clean (110) surface of tungsten, tetraisopropoxohafnium adsorbed on a full inhibitor layer of acetic acid (bound by AcOH → C2H3O2* + ½ H2; 7.4 per nm²), less one molecule per cell,, lateral cell area 1.48 nm², under 10 Pa of gas by transition-state theory on rev-vdW-DF2//r2SCAN+rVV10 (remark: not checked against measurements; with estimated vibrations) -> base-10 logarithm of the equilibrium fractional coverage of the intact adsorbate at 250 °C, without reactions -10.7
a-Al2O3 (7.2 OH/nm²), H2 adsorbed on a full inhibitor layer of HCOOH (bound by HCOOH + OH* → CHO2* + H2O; 4.5 per nm²), lateral cell area 1.11 nm², under 10 Pa of gas by transition-state theory on optB88-vdW//r2SCAN+rVV10 (remark: r2SCAN+rVV10 missed its lab check on layers' densities and losses; one patch of a glass that a learned potential made; the slab has a lower form) -> base-10 logarithm of the equilibrium fractional coverage of the intact adsorbate at 250 °C, without reactions -7.4
amorphous Si3N4, surface groups: 4.3 NH2/nm² + 4.3 NH/nm², bis(ethylcyclopentadienyl)ruthenium adsorbed on a full inhibitor layer of acetic acid (bound by AcOH + NH2* → C2H3O2* + NH3; 4.3 per nm²), less one molecule per cell,, lateral cell area 1.16 nm², under 10 Pa of gas by transition-state theory on optB88-vdW//r2SCAN+rVV10 (remark: not checked against measurements; one patch of a glass that a learned potential made; the slab has a lower form; with estimated vibrations) -> base-10 logarithm of the equilibrium fractional coverage of the intact adsorbate at 250 °C, without reactions -4.1
Si0.5Ge0.5(100)-2×1 surface with one hydrogen atom bonded to each end of every dimer, tricarbonyl(trimethylenemethane)ruthenium adsorbed, lateral cell area 1.22 nm², under 10 Pa of gas by transition-state theory on optB88-vdW//r2SCAN+rVV10 (remark: not checked against measurements; one random arrangement of the alloy) -> base-10 logarithm of the equilibrium fractional coverage of the intact adsorbate at 250 °C, without reactions -8.4
a-SiO2 (4.1 OH/nm²), Mo(CO)6 adsorbed, lateral cell area 1.45 nm², under 10 Pa of gas by transition-state theory on HSE06-D3(BJ)//r2SCAN+rVV10 (remark: not checked against measurements; one patch of a glass that a learned potential made; the slab has a lower form) -> base-10 logarithm of the equilibrium fractional coverage of the intact adsorbate at 250 °C, without reactions -6.0
native copper oxide modeled as Cu2O(100) with 5.6 bridging OH nm⁻², HfCl4 adsorbed on a full inhibitor layer of acetic acid (bound by AcOH + OH* → C2H3O2* + H2O; 5.6 per nm²), less one molecule per cell,, lateral cell area 1.43 nm², under 10 Pa of gas by transition-state theory on HSE06-D3(BJ)//r2SCAN+rVV10 (remark: not checked against measurements; with estimated vibrations) -> base-10 logarithm of the equilibrium fractional coverage of the intact adsorbate at 250 °C, without reactions 0.0
clean (0001) surface of ruthenium, trihydrido(trimethylamine)aluminium adsorbed on a full inhibitor layer of aniline (bound by aniline → C6H6N* + ½ H2; 1.9 per nm²), less one molecule per cell,, lateral cell area 1.57 nm², under 10 Pa of gas by transition-state theory on rev-vdW-DF2//r2SCAN+rVV10 (remark: not checked against measurements; with estimated vibrations) -> base-10 logarithm of the equilibrium fractional coverage of the intact adsorbate at 250 °C, without reactions 0.0
amorphous TiO2 with 4.1 OH per nm², MoO2Cl2 adsorbed on a full inhibitor layer of ethanol (bound by EtOH + OH* → C2H5O* + H2O; 4.1 per nm²), 1.46 nm² cell, gas at 10 Pa by transition-state theory on optB88-vdW//r2SCAN+rVV10 (remark: not checked against measurements; one patch of a glass that a learned potential made; with estimated vibrations) -> base-10 logarithm of the equilibrium fractional coverage of the intact adsorbate at 400 °C, without reactions -5.8
a-HfO2 (6.7 OH/nm²), ethanol adsorbed, lateral cell area 1.19 nm², under 10 Pa of gas by transition-state theory on rev-vdW-DF2//r2SCAN+rVV10 (remark: not checked against measurements; one patch of a glass that a learned potential made) -> base-10 logarithm of the equilibrium fractional coverage of the intact adsorbate at 250 °C, without reactions -4.0
a-Ta2O5 (4.7 OH/nm²), MoO2Cl2 adsorbed on a full inhibitor layer of trimethoxy(propyl)silane (bound by Si(nPr)(OMe)3 + H* → SiC5H13O2* + CH4O; 1.6 per nm²), less one molecule per cell,, lateral cell area 1.27 nm², under 10 Pa of gas by transition-state theory on rev-vdW-DF2//r2SCAN+rVV10 (remark: not checked against measurements; one patch of a glass that a learned potential made; the slab has a lower form; with estimated vibrations) -> base-10 logarithm of the equilibrium fractional coverage of the intact adsorbate at 400 °C, without reactions -6.5
clean (100) surface of TiN, tricarbonyl(trimethylenemethane)ruthenium adsorbed on a full inhibitor layer of butanal (bound by butanal → C4H7O* + ½ H2; 5.6 per nm²), less one molecule per cell,, lateral cell area 1.78 nm², under 10 Pa of gas by transition-state theory on optB88-vdW//r2SCAN+rVV10 (remark: not checked against measurements; with estimated vibrations) -> base-10 logarithm of the equilibrium fractional coverage of the intact adsorbate at 250 °C, without reactions -8.3
H-passivated Si(100)-2×1 with each dimer atom bonded to one H, butanal adsorbed, lateral cell area 1.18 nm², under 10 Pa of gas by transition-state theory on optB88-vdW//r2SCAN+rVV10 (remark: not checked against measurements) -> base-10 logarithm of the equilibrium fractional coverage of the intact adsorbate at 250 °C, without reactions -8.4